{"compound": "intermetallic HfNi4Au", "space_group": "F-43m", "method": "DFT (r2SCAN)", "remark": "metallic, and in good metals electrons carry most of the heat", "electronic thermal conductivity LσT at room temperature (Wiedemann–Franz) [W/mK]": 59, "Pugh ratio (K/G)": 2.14, "compressional wave velocity [km s⁻¹]": 5.09, "sound velocity vT (shear mode) [km s⁻¹]": 2.73, "Debye-averaged speed of sound [km s⁻¹]": 3.05, "Debye temperature [K]": 388, "glass limit of κ_lat [W/mK]": 1.1}
{"compound": "intermetallic Ta2VMo3", "space_group": "P4/mmm", "method": "DFT (r2SCAN)", "remark": "metallic, and in good metals electrons carry most of the heat", "electronic thermal conductivity LσT at room temperature (Wiedemann–Franz) [W/mK]": 120, "Pugh ratio (K/G)": 3.54, "compressional wave velocity [km s⁻¹]": 5.18, "sound velocity vT (shear mode) [km s⁻¹]": 2.34, "Debye-averaged speed of sound [km s⁻¹]": 2.64, "Debye temperature [K]": 313, "glass limit of κ_lat [W/mK]": 0.87}
{"compound": "NbRhAl2", "space_group": "P4/mmm", "method": "DFT (r2SCAN)", "remark": "metallic, and in good metals electrons carry most of the heat", "electronic thermal conductivity LσT at room temperature (Wiedemann–Franz) [W/mK]": 62, "Pugh ratio (K/G)": 1.89, "compressional wave velocity [km s⁻¹]": 6.60, "sound velocity vT (shear mode) [km s⁻¹]": 3.67, "Debye-averaged speed of sound [km s⁻¹]": 4.09, "Debye temperature [K]": 495, "glass limit of κ_lat [W/mK]": 1.3}
{"compound": "NbCoSi (niobium cobalt silicide)", "space_group": "Pnma", "method": "DFT (r2SCAN)", "remark": "metallic, and in good metals electrons carry most of the heat", "electronic thermal conductivity LσT at room temperature (Wiedemann–Franz) [W/mK]": 15, "Pugh ratio (K/G)": 1.67, "compressional wave velocity [km s⁻¹]": 7.49, "sound velocity vT (shear mode) [km s⁻¹]": 4.32, "Debye-averaged speed of sound [km s⁻¹]": 4.80, "Debye temperature [K]": 604, "glass limit of κ_lat [W/mK]": 1.6}
{"compound": "PrNi2B2C", "space_group": "I4/mmm", "method": "DFT (r2SCAN)", "remark": "metallic, and in good metals electrons carry most of the heat", "electronic thermal conductivity LσT at room temperature (Wiedemann–Franz) [W/mK]": 45, "Pugh ratio (K/G)": 2.36, "compressional wave velocity [km s⁻¹]": 6.31, "sound velocity vT (shear mode) [km s⁻¹]": 3.28, "Debye-averaged speed of sound [km s⁻¹]": 3.68, "Debye temperature [K]": 486, "glass limit of κ_lat [W/mK]": 1.4}
{"compound": "MnPdAs (manganese palladium arsenide)", "space_group": "P-62m", "method": "DFT (r2SCAN)", "remark": "metallic, and in good metals electrons carry most of the heat", "electronic thermal conductivity at room temperature from the Wiedemann–Franz law (PBEsol) [W/mK]": 12, "Pugh ratio (K/G)": 6.59, "compressional wave velocity [km s⁻¹]": 4.19, "sound velocity vT (shear mode) [km s⁻¹]": 1.49, "Debye-averaged speed of sound [km s⁻¹]": 1.69, "Debye temperature [K]": 200, "glass limit of κ_lat [W/mK]": 0.63}
{"compound": "intermetallic CaSc2Pt3", "space_group": "P4/mmm", "method": "DFT (r2SCAN)", "remark": "metallic, and in good metals electrons carry most of the heat", "electronic thermal conductivity at room temperature from the Wiedemann–Franz law (PBEsol) [W/mK]": 79, "Pugh ratio (K/G)": 2.75, "compressional wave velocity [km s⁻¹]": 3.96, "sound velocity vT (shear mode) [km s⁻¹]": 1.96, "Debye-averaged speed of sound [km s⁻¹]": 2.20, "Debye temperature [K]": 246, "glass limit of κ_lat [W/mK]": 0.62}
{"compound": "YCo2Si2", "space_group": "I4/mmm", "method": "DFT (r2SCAN)", "remark": "metallic, and in good metals electrons carry most of the heat", "electronic thermal conductivity LσT at room temperature (Wiedemann–Franz) [W/mK]": 60, "compressional wave velocity [km s⁻¹]": 7.07, "sound velocity vT (shear mode) [km s⁻¹]": 4.24, "Debye-averaged speed of sound [km s⁻¹]": 4.69, "Debye temperature [K]": 574, "glass limit of κ_lat [W/mK]": 1.5}
{"compound": "La3Ta2N6 (lanthanum tantalum nitride)", "space_group": "I4/mmm", "method": "DFT (r2SCAN)", "remark": "metallic, and in good metals electrons carry most of the heat", "electronic thermal conductivity LσT at room temperature (Wiedemann–Franz) [W/mK]": 14, "Pugh ratio (K/G)": 1.91, "compressional wave velocity [km s⁻¹]": 5.84, "sound velocity vT (shear mode) [km s⁻¹]": 3.24, "Debye-averaged speed of sound [km s⁻¹]": 3.61, "Debye temperature [K]": 434, "glass limit of κ_lat [W/mK]": 1.1}
{"compound": "intermetallic LaNiGa3", "space_group": "I4mm", "method": "DFT (r2SCAN)", "remark": "metallic, and in good metals electrons carry most of the heat", "electronic thermal conductivity LσT at room temperature (Wiedemann–Franz) [W/mK]": 32, "Pugh ratio (K/G)": 1.90, "compressional wave velocity [km s⁻¹]": 4.66, "sound velocity vT (shear mode) [km s⁻¹]": 2.60, "Debye-averaged speed of sound [km s⁻¹]": 2.89, "Debye temperature [K]": 324, "glass limit of κ_lat [W/mK]": 0.78}
{"compound": "Zr6RuSb2 (zirconium ruthenium antimonide)", "space_group": "P-62m", "method": "DFT (r2SCAN)", "remark": "metallic, and in good metals electrons carry most of the heat", "electronic thermal conductivity LσT at room temperature (Wiedemann–Franz) [W/mK]": 5.8, "Pugh ratio (K/G)": 2.01, "compressional wave velocity [km s⁻¹]": 5.18, "sound velocity vT (shear mode) [km s⁻¹]": 2.83, "Debye-averaged speed of sound [km s⁻¹]": 3.16, "Debye temperature [K]": 337, "glass limit of κ_lat [W/mK]": 0.77}
{"compound": "Y4AsP2S", "space_group": "P2/m", "method": "DFT (r2SCAN)", "remark": "metallic, and in good metals electrons carry most of the heat", "electronic thermal conductivity LσT at room temperature (Wiedemann–Franz) [W/mK]": 45, "Pugh ratio (K/G)": 1.43, "compressional wave velocity [km s⁻¹]": 6.06, "sound velocity vT (shear mode) [km s⁻¹]": 3.65, "Debye-averaged speed of sound [km s⁻¹]": 4.03, "Debye temperature [K]": 423, "glass limit of κ_lat [W/mK]": 0.92}
{"compound": "PaPt3", "space_group": "P63/mmc", "method": "DFT (r2SCAN)", "remark": "metallic, and in good metals electrons carry most of the heat", "electronic thermal conductivity LσT at room temperature (Wiedemann–Franz) [W/mK]": 28, "Pugh ratio (K/G)": 3.57, "compressional wave velocity [km s⁻¹]": 4.00, "sound velocity vT (shear mode) [km s⁻¹]": 1.81, "Debye-averaged speed of sound [km s⁻¹]": 2.04, "Debye temperature [K]": 232, "glass limit of κ_lat [W/mK]": 0.62}
{"compound": "Hf2AlN MAX phase", "method": "DFT (r2SCAN)", "remark": "metallic, and in good metals electrons carry most of the heat", "electronic thermal conductivity LσT at room temperature (Wiedemann–Franz) [W/mK]": 40, "Pugh ratio (K/G)": 1.39, "compressional wave velocity [km s⁻¹]": 5.55, "sound velocity vT (shear mode) [km s⁻¹]": 3.37, "Debye-averaged speed of sound [km s⁻¹]": 3.72, "Debye temperature [K]": 443, "glass limit of κ_lat [W/mK]": 1.1}
{"compound": "Ta5Al3C (tantalum aluminum carbide)", "space_group": "P63/mcm", "method": "DFT (r2SCAN)", "remark": "metallic, and in good metals electrons carry most of the heat", "electronic thermal conductivity LσT at room temperature (Wiedemann–Franz) [W/mK]": 16, "Pugh ratio (K/G)": 1.51, "compressional wave velocity [km s⁻¹]": 5.59, "sound velocity vT (shear mode) [km s⁻¹]": 3.32, "Debye-averaged speed of sound [km s⁻¹]": 3.67, "Debye temperature [K]": 440, "glass limit of κ_lat [W/mK]": 1.1}
{"compound": "intermetallic Ti2TaRh", "space_group": "P4/mmm", "method": "DFT (r2SCAN)", "remark": "metallic, and in good metals electrons carry most of the heat", "electronic thermal conductivity at room temperature from the Wiedemann–Franz law (PBEsol) [W/mK]": 22, "Pugh ratio (K/G)": 2.51, "compressional wave velocity [km s⁻¹]": 5.28, "sound velocity vT (shear mode) [km s⁻¹]": 2.70, "Debye-averaged speed of sound [km s⁻¹]": 3.02, "Debye temperature [K]": 357, "glass limit of κ_lat [W/mK]": 0.94}
{"compound": "CaPd2Al3", "space_group": "P6/mmm", "method": "DFT (r2SCAN)", "remark": "metallic, and in good metals electrons carry most of the heat", "electronic thermal conductivity LσT at room temperature (Wiedemann–Franz) [W/mK]": 37, "Pugh ratio (K/G)": 1.86, "compressional wave velocity [km s⁻¹]": 5.94, "sound velocity vT (shear mode) [km s⁻¹]": 3.32, "Debye-averaged speed of sound [km s⁻¹]": 3.70, "Debye temperature [K]": 421, "glass limit of κ_lat [W/mK]": 1.0}
{"compound": "intermetallic MnFeCo2", "space_group": "P4/mmm", "method": "DFT (r2SCAN)", "remark": "metallic, and in good metals electrons carry most of the heat", "electronic thermal conductivity at room temperature from the Wiedemann–Franz law (PBEsol) [W/mK]": 99, "Pugh ratio (K/G)": 1.65, "compressional wave velocity [km s⁻¹]": 6.69, "sound velocity vT (shear mode) [km s⁻¹]": 3.87, "Debye-averaged speed of sound [km s⁻¹]": 4.30, "Debye temperature [K]": 567, "glass limit of κ_lat [W/mK]": 1.6}
{"compound": "FePd5", "space_group": "Cmmm", "method": "DFT (r2SCAN)", "remark": "metallic, and in good metals electrons carry most of the heat", "electronic thermal conductivity at room temperature from the Wiedemann–Franz law (PBEsol) [W/mK]": 140, "Pugh ratio (K/G)": 2.80, "compressional wave velocity [km s⁻¹]": 4.95, "sound velocity vT (shear mode) [km s⁻¹]": 2.43, "Debye-averaged speed of sound [km s⁻¹]": 2.73, "Debye temperature [K]": 333, "glass limit of κ_lat [W/mK]": 0.92}
{"compound": "intermetallic Zr4Ag", "space_group": "I4/mmm", "method": "DFT (r2SCAN)", "remark": "metallic, and in good metals electrons carry most of the heat", "electronic thermal conductivity LσT at room temperature (Wiedemann–Franz) [W/mK]": 12, "Pugh ratio (K/G)": 2.43, "compressional wave velocity [km s⁻¹]": 4.61, "sound velocity vT (shear mode) [km s⁻¹]": 2.38, "Debye-averaged speed of sound [km s⁻¹]": 2.66, "Debye temperature [K]": 283, "glass limit of κ_lat [W/mK]": 0.66}
{"compound": "CuSbSe", "space_group": "Pmn21", "method": "DFT (r2SCAN)", "remark": "metallic, and in good metals electrons carry most of the heat", "electronic thermal conductivity LσT at room temperature (Wiedemann–Franz) [W/mK]": 15, "Pugh ratio (K/G)": 3.31, "compressional wave velocity [km s⁻¹]": 3.86, "sound velocity vT (shear mode) [km s⁻¹]": 1.79, "Debye-averaged speed of sound [km s⁻¹]": 2.02, "Debye temperature [K]": 216, "glass limit of κ_lat [W/mK]": 0.54}
{"compound": "intermetallic ScAg2Sn", "space_group": "P4/mmm", "method": "DFT (r2SCAN)", "remark": "metallic, and in good metals electrons carry most of the heat", "electronic thermal conductivity LσT at room temperature (Wiedemann–Franz) [W/mK]": 46, "Pugh ratio (K/G)": 2.46, "compressional wave velocity [km s⁻¹]": 4.11, "sound velocity vT (shear mode) [km s⁻¹]": 2.11, "Debye-averaged speed of sound [km s⁻¹]": 2.36, "Debye temperature [K]": 259, "glass limit of κ_lat [W/mK]": 0.63}
{"compound": "intermetallic ZrTiMoIr", "space_group": "F-43m", "method": "DFT (r2SCAN)", "remark": "metallic, and in good metals electrons carry most of the heat", "electronic thermal conductivity LσT at room temperature (Wiedemann–Franz) [W/mK]": 31, "Pugh ratio (K/G)": 2.38, "compressional wave velocity [km s⁻¹]": 5.40, "sound velocity vT (shear mode) [km s⁻¹]": 2.80, "Debye-averaged speed of sound [km s⁻¹]": 3.13, "Debye temperature [K]": 367, "glass limit of κ_lat [W/mK]": 0.94}
{"compound": "Hf4ZnInN2 (hafnium zinc indium nitride)", "space_group": "P-6m2", "method": "DFT (r2SCAN)", "remark": "metallic, and in good metals electrons carry most of the heat", "electronic thermal conductivity LσT at room temperature (Wiedemann–Franz) [W/mK]": 15, "Pugh ratio (K/G)": 1.56, "compressional wave velocity [km s⁻¹]": 4.94, "sound velocity vT (shear mode) [km s⁻¹]": 2.90, "Debye-averaged speed of sound [km s⁻¹]": 3.22, "Debye temperature [K]": 379, "glass limit of κ_lat [W/mK]": 0.94}